Calculated properties

According to PBEsol, Sr2CaLaNi8 (R3m) (at 8 GPa) has a volume of 15 A^3/atom. At the PBEsol level, NbNi4Al (F-43m) shows a volume of 12 A^3/atom.